Computed values

Q: What does LDA give for a neutral H interstitial in MgGaAlO4 [Imma] (28-atom cell, from the pure elements) (remark: doubtful: it includes the strain energy of another functional's geometry)?
A: The formation energy is 2.90 eV.